We ran HSE06 on a (110)-oriented Pt2AuZn3 surface (P4/mmm, no. 123) (8.0 Å thick layer) and found that its computed Eg is 0.00 eV. When a (110)-oriented Cu2HgSiS2Se2 surface (Fmm2, no. 42) (8.3 Å thick layer) is calculated with r²SCAN (remark: doubtful: the gap is so narrow that the bands may be crossed or inverted), the computed Eg is 0.10 eV. We ran r²SCAN on TaMn2S6 (C2/m, no. 12) and found that its computed Eg is 0.00 eV. When the (100) surface of Zr2TiO6 (P42/mnm) (9.5 Å film) is calculated with HSE06, the computed Eg is 4.68 eV. When a (100)-oriented Ti2WB2 surface (P4/mbm, no. 127) (6.0 Å thick layer) is calculated with r2SCAN+D3(BJ)-ATM, the computed Eg is 0.00 eV. When Mg2Cd2Zn4Te3Se5 (Pm, no. 6) is calculated with r2SCAN0, the computed Eg is 2.39 eV. We ran HSE12 on Cu4CdSn3Bi4 (P-43m) and found that its computed Eg is 0.00 eV. When a (010)-oriented AgCuAl surface (P21/m, no. 11) (8.8 Å thick layer) is calculated with PBEsol, the computed Eg is 0.00 eV. When a (110)-oriented Sc4AuSe3 surface (P2/c, no. 13) (9.8 Å thick layer) is calculated with HSE06, the computed Eg is 0.00 eV. When a (110)-oriented Fe2Ni3Cu surface (P4/mmm, no. 123) (5.3 Å thick layer) is calculated with HSE06, the computed Eg is 0.00 eV. We ran r²SCAN on a (11-20) film of TaMo2C (about 8 Å thick (on the ordered crystal's own axes), with V for the outermost Mo) and found that its computed Eg is 0.00 eV. When a (110)-oriented SrCa3Ge2 surface (Pmc21, no. 26) (8.5 Å thick layer) is calculated with HSE06, the computed Eg is 0.41 eV.